[r2SCAN+rVV10] Ta4CoP (P4/mcc), C substituting for P, 1 in 4: substitutional energy = 2.47 eV
[HSE06+D3(BJ)] MgTe (No. 166), substitutional arsenic on the tellurium site (As_Te), 1 of 14 replaced (remark: doubtful: it includes the strain energy of another functional's geometry): substitutional energy = 1.99 eV
[PBEsol+D3(BJ)] CuZn2GaTe4 (No. 121), substitutional antimony on the tellurium site (Sb_Te), 1 of 16 replaced (remark: doubtful: it includes the strain energy of another functional's geometry): substitutional energy = 1.04 eV
[DFT-HSE06] Ag3Al (C2/m), Cd substituting for Al, 1 in 8 (remark: doubtful: it includes the strain energy of another functional's geometry): substitutional energy = -0.08 eV
[DFT-HSE06] PbO2 (No. 62), substitutional hydrogen on the oxygen site (H_O) (4-fold site), 1 of 16 replaced: substitutional energy = 1.49 eV
[DFT-HSE06] Cu2CdGeS3Te (No. 8), substitutional phosphorus on the sulfur site (P_S) (site 1 of 2), 1 of 12 replaced (remark: doubtful: it includes the strain energy of another functional's geometry): substitutional energy = 1.57 eV
[DFT-r2SCAN] Zr5BSn3 (No. 193), substitutional bismuth on the tin site (Bi_Sn), 1 of 12 replaced: substitutional energy = 0.29 eV
[DFT (LDA)] ScZr4In (C2/m), Nb substituting for Sc, 1 in 6 (remark: doubtful: it includes the strain energy of another functional's geometry): substitutional energy = 0.59 eV
[DFT-r2SCAN] cubic V3Si, substitutional beryllium on the silicon site (Be_Si), 1 of 8 replaced: substitutional energy = 2.23 eV
[DFT-HSE06] LaGa6 (No. 125), substitutional germanium on the gallium site (Ge_Ga) (5-fold site), 1 of 24 replaced (remark: doubtful: it includes the strain energy of another functional's geometry): substitutional energy = 0.01 eV
[PET-MAD-S 1.6 (machine-learned potential)] PdAl (P213), Cd substituting for Al, 1 in 16: substitutional energy = 1.36 eV
[MACE-MPA-0 (machine-learned potential)] Mo5B2P (No. 69), substitutional selenium on the phosphorus site (Se_P), 1 of 4 replaced: substitutional energy = 2.35 eV
[r2SCAN+D3(BJ)] ordered Cd0.75Hg0.25S (No. 115), substitutional phosphorus on the sulfur site (P_S) (next to 4 Cd), 1 of 16 replaced: substitutional energy = 2.67 eV
[MS1] SrHgO2 (No. 166), substitutional indium on the mercury site (In_Hg), 1 of 7 replaced (remark: doubtful: it includes the strain energy of another functional's geometry): substitutional energy = 0.42 eV
[DFT (LDA)] FeAl3Si2 (No. 108), substitutional cobalt on the iron site (Co_Fe), 1 of 4 replaced (remark: doubtful): substitutional energy = 0.07 eV
[r2SCAN+SOC] B11 TiAu (P4/nmm), Sc substituting for Au, 1 in 16 (remark: doubtful: it includes the strain energy of another functional's geometry): substitutional energy = 1.01 eV
[DFT-PBEsol] TaSi2 (No. 151), substitutional tin on the tantalum site (Sn_Ta), 1 of 9 replaced: substitutional energy = 5.06 eV
[DFT-HSE06] LaCuIn (No. 157), substitutional magnesium on the indium site (Mg_In), 1 of 9 replaced: substitutional energy = 0.76 eV
[DFT-r2SCAN] Pd3Se4 (No. 141), substitutional chlorine on the selenium site (Cl_Se), 1 of 16 replaced: substitutional energy = -0.07 eV
[DFT-r2SCAN] ordered GeS0.25Se0.75 (No. 6), substitutional iodine on the sulfur site (I_S) (site 1 of 2), 1 of 4 replaced (remark: doubtful: it includes the strain energy of another functional's geometry): substitutional energy = 1.37 eV
[DFT-r2SCAN] Ba2Cu4GeSb3 (No. 21), substitutional bismuth on the antimony site (Bi_Sb) (4-fold site), 1 of 9 replaced: substitutional energy = 0.43 eV
[DFT-r2SCAN] AlB2-type MgB2 (No. 191), substitutional tin on the magnesium site (Sn_Mg), 1 of 24 replaced: substitutional energy = 2.47 eV
[rev-vdW-DF2] Sb4SeTe5 (R3m), As substituting for Se, 1 in 4: substitutional energy = 0.70 eV
[HSE06+D3(BJ)] WVS4 (No. 164), substitutional chromium on the vanadium site (Cr_V), 1 of 6 replaced: substitutional energy = 1.58 eV
[TM] hexagonal WSi2, substitutional thallium on the silicon site (Tl_Si), 1 of 18 replaced (remark: doubtful: it includes the strain energy of another functional's geometry): substitutional energy = 3.70 eV
[DFT-r2SCAN] Cu3Mo2O9 (No. 2), substitutional hydrogen on the oxygen site (H_O) (site 3 of 9), 1 of 18 replaced (remark: doubtful): substitutional energy = 3.26 eV
[DFT-PBEsol] Zn2SiF8 (No. 12), substitutional sulfur on the fluorine site (S_F) (2-fold site), 1 of 24 replaced: substitutional energy = 5.23 eV
[DFT-HSE06] ordered GaP0.125As0.875 (No. 121), substitutional tin on the gallium site (Sn_Ga) (next to 3 As and 1 P), 1 of 16 replaced (remark: doubtful): substitutional energy = 1.91 eV
[DFT-r2SCAN] ordered SnS0.25Se1.75, substitutional antimony on the selenium site (Sb_Se) (site 7 of 7) in a sheet, 1 of 21 replaced (remark: doubtful): substitutional energy = 1.88 eV
[DFT-r2SCAN] In7PAsSb5 (No. 1), substitutional selenium on the antimony site (Se_Sb) (site 4 of 5), 1 of 10 replaced (remark: doubtful): substitutional energy = -0.27 eV
[MACE-MPA-0 (machine-learned potential)] ordered Cd0.8Zn0.2O (No. 160), substitutional copper on the zinc site (Cu_Zn), 1 of 4 replaced: substitutional energy = 2.26 eV
[r2SCAN+rVV10] Au4InSn2 (Pbam), Mg substituting for In, 1 in 4: substitutional energy = -0.30 eV